Simulation summary

compound  case  functional  remark  result
MgSiO3 (amorphous)  reaction Mg-O + NH3 → Mg-NH2 + H-O of one molecule with one Mg-O bond, at a representative 2.09 Å Mg–O bond, with the attacked Mg coordinated by 5 O, and the leaving O by 1 Si and 3 Mg at 91°, 95° and 104° to that bond  transition-state theory on r2SCAN+rVV10  not checked against measurements; a learned potential made the glass; other bonds change too; the search is unsure in glasses with a metal; includes the molecule's move from another atom, where it may react more easily; rough, as the saddle's unstable mode wasn't resolved; a higher saddle may lie on the way; no tunnelling or back reaction  log10 of the rate constant in s⁻¹ (once the molecule is beside the bond, 400 °C) 9.1; log10 of the rate constant in s⁻¹ (once the molecule is beside the bond, 900 °C) 10.8
pristine CoSi2(111) terminated by a complete Si–Co–Si triple layer  surface Si atom (bonded to 3 Co and 2 Si, and to N of the adsorbate; 0.1 Å above the adsorbate-free surface's top heavy atom) beside intact adsorbed Al(NMe2)3, coverage 0.91 × 10¹⁴ cm⁻²  PBEsol ΔSCF on r2SCAN+rVV10 geometries  its lab check passed, but had no case like this  core-level Si 2p3/2 binding energy (from the Fermi level, calibrated to one measured line) 99.64 eV; core-level Si 2p3/2 binding-energy shift (relative to the substrate's own line) 0.06 eV
SiO2(101) (α-cristobalite, 4.9 single silanols/nm²)  band of the La-O stretch of O bonded to Hf and La (mixed with the skeletal bend at Hf bonded to three N and O; 2 modes per cell) at the reacting site after the step La-O-H* + Hf(NMe2)4 → La-O-Hf(NMe2)3* + HNMe2 (earlier: LaCp3 binds at O-H and loses Cp as CpH, then H2O replaces the grafted group's Cp with OH, releasing CpH (twice)), cell covering 1.6 square nanometres  r2SCAN+rVV10  other bonds also changed, which the equation doesn't show; the product may have lower forms; less sure, as it couples to atoms that were held  share of the named motion in the band 41 %
AlN (aluminium nitride)  N_i-N_i, charge -1, spin 1/2, about C1 symmetry, nucleus: N with 4 Al at 1.82 to 1.95 Å, 2.39 Å from the atom with the most spin  DFT-HSE06  -  net p spin on the atom (in its PAW sphere) 0.035 electrons
SnSSe (Se-Sn-S from the bottom) on ZrS2 bilayer with the ZrS2 layer on AbC and the SnSSe layer on CbA sites  stacking listed bottom to top, anions in uppercase, layers strained to a common in-plane lattice constant  HSE06-D3(BJ) on r2SCAN+rVV10 geometries  not checked against measurements  electrostatic potential step (vacuum above minus below) -263.5 mV
pristine Ru(0001) slab  band of the bend of SiH bonded to three Ru (mixed with the antisymmetric stretch of H bonded to Ru and Si; the lower in wavenumber of 2 such; 2 modes per cell) at the reacting site before the step SiH3* → SiH2* + H* (earlier: SiH4 dissociates at its bond to H), cell covering 1.0 square nanometres  r2SCAN+rVV10  such values missed their lab check in r2SCAN+rVV10; other bonds also changed, which the equation doesn't show  harmonic wavenumber of the band's lowest mode 513 cm-1; harmonic wavenumber of the band's highest mode 542 cm-1
amorphous Ta2O5 with an areal OH density of 4.7 groups/nm²  reaction O-H* + Zr(NEtMe)4 → O-Zr(NEtMe)3* + HNEtMe (first ligand exchange), cell cross-section 1.27 nm² parallel to the surface  rev-vdW-DF2//r2SCAN+rVV10  not checked against measurements; one patch of a glass that a learned potential made  reaction energy (from the separated reactants to the separated products) -1.53 eV; reaction energy (from the separated reactants to the separated products, at the best site found) -2.16 eV; reaction energy (from the separated reactants to the adsorbed products, before desorption) -2.49 eV; desorption energy of the gaseous product 0.96 eV
5-atom zinc cluster on the (111) surface of aluminum  most stable 3D or vertical isomer  r2SCAN+rVV10  -  shortest Zn-Zn distance within the cluster 2.46 Å; shortest distance to a surface Al atom 2.61 Å; net Hirshfeld spin moment on the cluster 0.0 μB; adhesion energy against the free cluster frozen in this shape (positive if bound) 5.29 eV
hydroxylated α-Al2O3 (0001) with terminal and bridging OH densities of 5.1 and 5.1 nm⁻² respectively  reaction O-H* + GaMe3 → O-GaMe2* + CH4 (first ligand exchange), calculated in a cell of 1.37 square nanometers  transition-state theory on r2SCAN+rVV10  this method missed its lab check on barriers  log10 of the rate of crossing the barrier in s⁻¹ (from the gas at 1 Torr, per free site, 100 °C) 2.8; log10 of the rate of crossing the barrier in s⁻¹ (from the gas at 1 Torr, per free site, 200 °C) 2.0; log10 of the rate of crossing the barrier in s⁻¹ (from the gas at 1 Torr, per free site, 300 °C) 1.5; log10 of the rate of crossing the barrier in s⁻¹ (from the gas at 1 Torr, per free site, 400 °C) 1.2; log10 of the rate constant of crossing the barrier in s⁻¹ (from the adsorbed state, 100 °C) 3.6; log10 of the rate constant of crossing the barrier in s⁻¹ (from the adsorbed state, 200 °C) 5.4
rock-salt GaN co-doped with 8.33 at.% Be and 8.33 at.% Ti (cation basis)  zero external stress, random alloy modelled by one Ga40Be4Ti4N48 SQS  DFT-PBEsol  the same calculation in HSE06 missed its lab check  calculated band gap (counting any defect levels) 1.2 eV
amorphous indium-zinc oxide (5:1 In:Zn)  O atom (bonded to 4 In; 3.41 Å from the defect) at interstitial H (charge -1; as a hydroxyl; nearest metals Zn at 2.5 Å, In at 2.6 Å, In at 2.6 Å, In at 2.7 Å and In at 3.1 Å)  DFT-r2SCAN  not checked against measurements; a learned potential made the glass; it may ionize in a larger cell; metals trap two of the electrons, and in HSE06 such forms are almost never as stable as charge +1; includes a lasting rearrangement of the glass; without the cell's charged background, about 0.2 eV higher per unit of positive charge; with the core hole its sign may differ  initial-state O 1s binding-energy shift (relative to its element's mean in the defect-free film) 0.09 eV; initial-state O 1s binding-energy shift (relative to the same atom without the defect) 0.14 eV
Zr(NMe2)4 adsorbed on hydroxylated β-Ga2O3(010), with 5.8 terminal OH and 5.8 bridging OH per nm²  molecular adsorption, coverage 0.73 nm⁻²  r2SCAN+rVV10  at best metastable, as a reacted form is lower in r2SCAN+rVV10  shortest bond from adsorbate Zr to surface O 2.16 Å; shortest bond from adsorbate N to surface Ga 2.07 Å; shortest hydrogen bond (O-H···N, from the surface's H to the acceptor) 1.89 Å; largest change in Zr-N bond length on adsorption 0.341 Å; largest change in C-N bond length on adsorption 0.022 Å; largest change in C-H bond length on adsorption -0.010 Å
interstitial H in amorphous In-Ge oxide (In:Ge = 5:1)  155-atom sample no. 2, Fermi level at the conduction band minimum, against ½H2  DFT-r2SCAN  a learned potential made the glass; not checked against measurements; includes a lasting rearrangement of the glass  formation energy at the most stable site (charge -1, as a hydroxyl beside two trapped electrons) 0.13 eV
NH-covered Al/Cu-terminated θ-CuAl2(101) surface  1.41 nm² of surface per periodic cell  rev-vdW-DF2  not checked against measurements; the surface itself rearranges  mean formation energy per adsorbate (10.7 per nm², against NH3(g) and H2(g)) -0.76 eV; mean formation energy per adsorbate (12.8 per nm², against NH3(g) and H2(g)) -0.73 eV
amorphous In-Ga-Zn oxide (In:Ga:Zn = 1:1:4)  Ga atom (bonded to 4 O; 3.08 Å from the defect) at an O vacancy holding two H (charge 0; as two H on metals; the missing O was bonded to 2 In and 2 Zn; nearest metals In at 2.0 Å, Zn at 2.1 Å, Zn at 2.2 Å, In at 2.9 Å and Ga at 3.1 Å)  HSE06 on r2SCAN geometries  such values missed their lab check; a learned potential made the glass  quadrupole coupling C_Q of ⁷¹Ga 20.9 MHz
perfect fcc lattice of copper  minimal cell that admits no slip, under tension along the (320) plane normal at 0 K, no transverse strain or shear, positive stress means tension  DFT-r2SCAN  -  normal stress (at 36% strain) 22.1 GPa; normal stress (at 36.75% strain) 22.1 GPa; normal stress (at 37.5% strain) 22.1 GPa; normal stress (at 39% strain) 22.0 GPa; normal stress (at 42% strain) 21.9 GPa; normal stress (at 45% strain) 21.8 GPa